First-principles data

formula  case  functional  remark  initial-state Ga 1s binding-energy shift (relative to its element's mean in the defect-free film) [eV]  initial-state Ga 1s binding-energy shift (relative to the same atom without the defect) [eV]
amorphous In-Ga-Zn oxide (In:Ga:Zn = 2:1:2)  Ga atom (bonded to 4 O; 2.82 Å from the defect) at an O vacancy (charge +2; the missing O was bonded to 2 In, 1 Ga and 1 Zn; nearest metals Zn at 2.0 Å, Ga at 2.5 Å, In at 2.6 Å, In at 2.7 Å and Ga at 2.8 Å)  r²SCAN  not checked against measurements; a learned potential made the glass; without the cell's charged background, about 0.2 eV higher per unit of positive charge; with the core hole its sign may differ  -0.03  -0.13
a-GaZnO (Ga:Zn = 2:1)  Ga atom (bonded to 4 O; 2.46 Å from the defect) at interstitial H (charge +1; as a hydroxyl; nearest metals Ga at 2.4 Å, Ga at 2.5 Å, Zn at 2.5 Å, Ga at 2.6 Å and Ga at 3.4 Å)  r²SCAN  not checked against measurements; a learned potential made the glass; includes a lasting rearrangement of the glass; without the cell's charged background, about 0.2 eV higher per unit of positive charge; with the core hole its sign may differ  0.14  -0.17
amorphous 1:1:2 indium-gallium-zinc oxide  Ga atom (bonded to 4 O; 2.70 Å from the defect) at an O vacancy (charge +2; the missing O was bonded to 1 Ga and 3 Zn; nearest metals Zn at 2.2 Å, Zn at 2.3 Å, Zn at 2.3 Å, Ga at 2.7 Å and Zn at 3.2 Å)  r²SCAN  not checked against measurements; a learned potential made the glass; without the cell's charged background, about 0.2 eV higher per unit of positive charge; with the core hole its sign may differ  0.42  0.58
amorphous 1:4:1 indium-gallium-zinc oxide  Ga atom (bonded to 4 O; 4.00 Å from the defect) at interstitial H (charge -1; as H on metal; nearest metals In at 1.9 Å, In at 2.1 Å, Ga at 2.8 Å, In at 3.0 Å and Ga at 3.0 Å)  r²SCAN  not checked against measurements; a learned potential made the glass; usually not the lowest form at this charge; without the cell's charged background, about 0.2 eV higher per unit of positive charge; with the core hole its sign may differ  -0.20  -0.29
a-InGaO (In:Ga = 1:2)  Ga atom (neighbours O at 1.79, 1.89 and 1.90 Å; H at 1.53 Å; nearest metal Ga at 3.06 Å; 1.53 Å from the defect) at interstitial H (charge -1; as H on metal; nearest metals Ga at 1.5 Å, Ga at 1.9 Å, Ga at 2.8 Å, In at 3.0 Å and Ga at 3.1 Å)  r²SCAN  not checked against measurements; a learned potential made the glass; usually not the lowest form at this charge; without the cell's charged background, about 0.2 eV higher per unit of positive charge; with the core hole its sign may differ  0.24  0.10
amorphous In-Ga-Zn oxide (In:Ga:Zn = 3:2:1)  Ga atom (bonded to 4 O; 2.96 Å from the defect) at interstitial H (charge +1; as a hydroxyl; nearest metals Zn at 2.3 Å, Ga at 2.4 Å, In at 2.6 Å, Ga at 3.0 Å and In at 3.0 Å)  r²SCAN  not checked against measurements; a learned potential made the glass; without the cell's charged background, about 0.2 eV higher per unit of positive charge; with the core hole its sign may differ  -0.17  -0.07
a-InGaO (In:Ga = 1:5)  Ga atom (bonded to 4 O; 3.86 Å from the defect) at interstitial H (charge -1; as a hydroxyl; nearest metals Ga at 2.2 Å, Ga at 2.3 Å, In at 2.7 Å, Ga at 3.3 Å and Ga at 3.6 Å)  r²SCAN  not checked against measurements; a learned potential made the glass; the structure isn't a minimum in HSE06; it may ionize in a larger cell; metals trap two of the electrons, and in HSE06 such forms are almost never as stable as charge +1; without the cell's charged background, about 0.2 eV higher per unit of positive charge; with the core hole its sign may differ  0.29  -0.04
amorphous Ga-Zn oxide (Ga:Zn = 5:1)  Ga atom (bonded to 4 O; 3.36 Å from the defect) at interstitial H (charge +1; as a hydroxyl; nearest metals Ga at 2.4 Å, Ga at 2.4 Å, Ga at 2.5 Å, Ga at 2.9 Å and Zn at 3.1 Å)  r²SCAN  not checked against measurements; a learned potential made the glass; without the cell's charged background, about 0.2 eV higher per unit of positive charge; with the core hole its sign may differ  0.57  0.09
a-InGaO (In:Ga = 1:1)  Ga atom (bonded to 4 O; to 5 O without the defect; 2.38 Å from the defect) at an O vacancy holding two H (charge 0; as two H on metals; the missing O was bonded to 3 In and 1 Ga; nearest metals In at 1.9 Å, In at 2.1 Å, Ga at 2.4 Å, In at 2.5 Å and In at 3.9 Å)  r²SCAN  not checked against measurements; a learned potential made the glass; with the core hole its sign may differ  0.25  0.20
amorphous 1:2:1 indium-gallium-zinc oxide  Ga atom (bonded to 5 O; 3.12 Å from the defect) at interstitial H (charge +1; as a hydroxyl; nearest metals Ga at 2.4 Å, Ga at 2.4 Å, Zn at 2.6 Å, Zn at 2.7 Å and In at 2.8 Å)  r²SCAN  not checked against measurements; a learned potential made the glass; without the cell's charged background, about 0.2 eV higher per unit of positive charge; with the core hole its sign may differ  -0.01  0.14
amorphous 2:3:1 indium-gallium-zinc oxide  Ga atom (bonded to 4 O; 2.83 Å from the defect) at interstitial H (charge -1; as H on metal; nearest metals In at 1.8 Å, In at 2.1 Å, Ga at 2.7 Å, Ga at 2.8 Å and In at 3.2 Å)  r²SCAN  not checked against measurements; a learned potential made the glass; the structure isn't a minimum in HSE06; usually not the lowest form at this charge; includes a lasting rearrangement of the glass; without the cell's charged background, about 0.2 eV higher per unit of positive charge; with the core hole its sign may differ  0.17  -0.13
a-GaZnO (Ga:Zn = 1:1)  Ga atom (bonded to 4 O; 2.44 Å from the defect) at an O vacancy (charge +2; the missing O was bonded to 2 Ga and 1 Zn; nearest metals Ga at 2.0 Å, Ga at 2.4 Å, Zn at 2.7 Å, Ga at 3.5 Å and Ga at 3.7 Å)  r²SCAN  not checked against measurements; a learned potential made the glass; without the cell's charged background, about 0.2 eV higher per unit of positive charge; with the core hole its sign may differ  0.40  0.19